Pca2₁ ZrO2 with La on 12.5% and W on 6.25% of the cation sites, stress-free, one quasi-random Zr26La4W2O64 cell by PBEsol (remark: not checked against measurements) => ε_∞ (mean) 5.54
polar orthorhombic (Pca21) ZrO2 with C on 3.12% of the anion sites and compensating vacancies on 3.12% of the O sites, stress-free, Zr32C2O60 cell by r²SCAN (remark: not checked against measurements) => ε_∞ (mean) 5.30
tetragonal (P42/nmc) Hf0.5Zr0.5O2 with Gd on 6.25% of the cation sites, Si on 3.12% of the cation sites and compensating vacancies on 1.56% of the O sites, stress-free, one quasi-random Zr15Hf14Gd2SiO63 cell by r²SCAN (remark: not checked against measurements; the tetragonal cell is distorted, and is tetragonal only on average) => ε_∞ (mean) 4.77
P21/c monoclinic phase of HfO2 with Al dopants on 9.38% of cation sites and P co-dopants on 9.38%, stress-free, one quasi-random Hf26Al3P3O64 cell by r2SCAN+rVV10 (remark: not checked against measurements) => ε_∞ (mean) 4.26
polar orthorhombic (Pca21) HfO2 with Sr on 3.12% of the cation sites and W on 3.12% of the cation sites, stress-free, one quasi-random Hf30SrWO64 cell by LDA (remark: not checked against measurements) => ε_∞ (mean) 5.23
polar orthorhombic (Pca21) ZrO2 with Sc on 6.25% of the cation sites and Cl on 3.12% of the anion sites, stress-free, one quasi-random Zr30Sc2O62Cl2 cell by PBEsol (remark: not checked against measurements) => ε_∞ (mean) 5.55
polar orthorhombic (Pca21) HfO2 with Y on 12.5% of the cation sites and Mo on 6.25% of the cation sites, stress-free, one quasi-random Hf26Y4Mo2O64 cell by r2SCAN+rVV10 (remark: not checked against measurements) => ε_∞ (mean) 4.87
tetragonal polymorph of Hf0.75Zr0.25O2 (P42/nmc) with titanium replacing 6.25% of the host cations, stress-free, one quasi-random Hf23Zr7Ti2O64 cell by LDA (remark: not checked against measurements; the cell is held, and may deform if free; the atoms moved further after the cell was relaxed, which leaves some stress) => ε_∞ (mean) 5.38
P21/c monoclinic phase of HfO2 with Y dopants on 6.25% of cation sites and P co-dopants on 6.25%, stress-free, one quasi-random Hf28Y2P2O64 cell by PBEsol (remark: not checked against measurements) => ε_∞ (mean) 4.75
tetragonal P42/nmc Hf0.5Zr0.5O2 with La substituting 3.12% of the cation sites and H substituting 1.56% of the anion sites, stress-free, one quasi-random Zr16Hf15LaO63H cell by LDA (remark: not checked against measurements) => ε_∞ (mean) 5.41
P21/c monoclinic phase of HfO2 with Sr dopants on 6.25% of cation sites and Ta co-dopants on 12.5%, stress-free, one quasi-random Hf26Ta4Sr2O64 cell by LDA (remark: not checked against measurements) => ε_∞ (mean) 5.07
monoclinic (P21/c) ZrO2 with La on 6.25% and Sc on 6.25% of cation sites and compensating vacancies on 3.12% of O sites, stress-free, one quasi-random Zr28La2Sc2O62 cell by LDA (remark: not checked against measurements) => ε_∞ (mean) 5.19
monoclinic (P21/c) Hf0.5Zr0.5O2 with Al on 6.25% of cation sites and Cl on 3.12% of anion sites, stress-free, one quasi-random Hf15Zr15Al2O62Cl2 cell by r2SCAN+rVV10 (remark: not checked against measurements) => ε_∞ (mean) 4.65